Computed values

## bare Mo(110), ordered monolayer of the phosphonic acid C10H6F17O3P (R-PO(OH)2 → RPO3H* + ½ H2, R = 1H,1H,2H,2H-perfluorodecyl)
BEEF-vdW on rev-vdW-DF2 geometries results
remark: not checked against measurements; a small difference, which magnifies errors
ΔE_rxn per additional molecule for a coverage change from 2.38 to 2.86 nm⁻² (exothermic if negative): -3.4 eV
ΔE_rxn per additional molecule for a coverage change from 2.86 to 3.58 nm⁻² (exothermic if negative): -3.3 eV

## theta-alumina, vacancy on the Al sublattice, charge -1, spin 1, on the Al site with 4 O at a mean 1.77 Å, about C2h symmetry, nucleus: Al with 4 O at 1.75 to 1.80 Å, 3.12 Å from the atom with the most spin, mean of 4 alike
HSE06 results
remark: the isotropic part lacks core polarization
smallest-magnitude principal value of the ²⁷Al hyperfine tensor: 0.03 MHz
intermediate-magnitude principal value of the ²⁷Al hyperfine tensor: -0.81 MHz
principal ²⁷Al hyperfine coupling of largest magnitude: -0.85 MHz

## gas-phase dissociative electron attachment e⁻ + Si(NH2)(NMe2)2 → Si(NMe2)2 + NH2⁻
r2SCAN-D4//ωB97X-D3(BJ) results
remark: not checked against measurements
thermochemical threshold E_th(0 K): 2.06 eV

## a-GaZnO (Ga:Zn = 2:1), Zn atom (bonded to 4 O; 2.39 Å from the defect) at an O vacancy holding two H (charge +2; as one H on metal and a hydroxyl; the missing O was bonded to 3 Ga; nearest metals Ga at 1.6 Å, Ga at 2.0 Å, Ga at 2.3 Å, Zn at 3.1 Å and Ga at 3.2 Å)
r2SCAN results
remark: such values missed their lab check; a learned potential made the glass
zinc-67 quadrupolar coupling C_Q: -24.6 MHz
EFG asymmetry parameter η: 0.14

## bare W(110) surface versus an amorphous Si3N4 surface with 4.3 NH2 per nm² and 4.3 NH per nm², initial uptake of MoF6 after the inhibitor bis(dimethylamino)dimethylsilane (100 Pa; a layer with a one-molecule gap in each cell wherever it stays), precursor at 10 Pa
transition-state theory on optB88-vdW//r2SCAN+rVV10 (no better than guessing on published processes) results
remark: r2SCAN+rVV10 missed its lab check on sticking probabilities; first steps on ideal surfaces, not a film's selectivity; one patch of a glass that a learned potential made; the limits are for a further step that takes 1 s or no time; the slab has a lower form; this approach missed its lab check on selectivity; uptake on W(110) may be too high
lower limit of log10 of the uptake-rate ratio W(110)/Si3N4 at 550 °C: 1.4
upper bound for the uptake rate on W(110) relative to that on Si3N4, as log10, at 550 °C: 2.4

## gas-phase dissociative ionization e⁻ + HfCl2(OtBu) → HfCl(OtBu) + Cl⁺ + 2 e⁻
B2GP-PLYP-D3(BJ)//ωB97X-D3(BJ) results
remark: not checked against measurements; the spin-orbit correction may lower a closed shell slightly too much
thermochemical threshold E_th(0 K): 17.99 eV

## the reactant complex of the gas-phase reaction MoOF4 + SiH3NHSiH3 → MoO(N(SiH3)2)F3 + HF, singlet; second reactant: a molecular model of an imide bridge; surface modeled: silicon nitride
ωB97X-D3(BJ) results
distance between the Mo and F atoms whose bond is broken in the reaction: 1.85 Å
Mayer bond order (MBO) of the Mo–F bond cleaved during the reaction: 0.90
distance between the H and N atoms whose bond is broken in the reaction: 1.02 Å
Mayer bond order (MBO) of the H–N bond cleaved during the reaction: 0.89
d(Mo–N) for the bond formed by the reaction: 2.45 Å
bond order (Mayer) of the Mo–N bond formed on going from reactants to products: 0.35

## a-SiO2 with an OH site density of 4.1 sites/nm², MoO2Cl2 adsorbed on a full inhibitor layer of acetic acid (bound by AcOH + OH* → C2H3O2* + H2O; 3.4 per nm²), 1.45 nm² cell
rev-vdW-DF2//r2SCAN+rVV10 results
remark: not checked against measurements; one patch of a glass that a learned potential made; the slab has a lower form
non-dissociative adsorption energy (negative if bound): -0.61 eV

## slab of Pca2_1 ZrO2(001) in contact on both sides with the Co face of short-circuited CoSi2(001) electrodes, 8 cation planes thick, fluorite-type CoSi2 strained to fit the film, abrupt single-domain model, polarization counted from cubic fluorite
r2SCAN+rVV10 results
remark: not checked against measurements
zero-field out-of-plane polarisation of the structure at the film centre, referenced to the cubic fluorite phase: 69.8 μC/cm²
electric displacement at the centre of the film: 72.9 μC/cm²
ε_zz at the film center (relative to bulk at the same in-plane lattice): -0.6 %
mean out-of-plane polar cation–anion off-centring in the bulk material: 0.29 Å

## Ce-doped polar orthorhombic Hf0.5Zr0.5O2 (Pca2₁) with Ce on 12.5% of cation sites, stress-free, one quasi-random Hf14Zr14Ce4O64 cell, single domain, axis 1 the long one and 3 along the polarization as counted from fluorite
LDA results
remark: not checked against measurements
second-order elastic constant C11: 386 GPa
second-order elastic constant C22: 394 GPa
second-order elastic constant C33: 383 GPa
second-order elastic constant C23: 145 GPa
second-order elastic constant C13: 139 GPa
second-order elastic constant C12: 164 GPa

## dissociation of adsorbed SiCl3I into SiCl3* and I* on Si-terminated TaSi2(10-12)
harmonic transition-state theory on rev-vdW-DF2 results
remark: this method missed its lab check on barriers; the surface itself rearranges
log₁₀(k_−1/s⁻¹), reverse step, per site with θ = 1 for each reacting adsorbate, T = 300 °C: -1.8

## InGaZnO4 (amorphous, low density, 4.75 g/cm³), O atom (bonded to 1 In, 1 Ga and 1 Zn; 2.45 Å from the defect) at interstitial H (charge -1; as H on metal; nearest metals Ga at 1.6 Å, In at 2.3 Å, Zn at 2.7 Å, Ga at 3.0 Å and Ga at 3.0 Å)
r2SCAN results
remark: such values missed their lab check; a learned potential made the glass; usually not the lowest form at this charge; includes a lasting rearrangement of the glass
¹⁷O quadrupole coupling constant (C_Q): 6.23 MHz
EFG asymmetry parameter η: 0.21